First-principles data

Q: What does PBEsol give for the (11-20) surface of AgInSn (space group P3m1) (3.5 Å film)?
A: The E_surf is 0.6 J m⁻².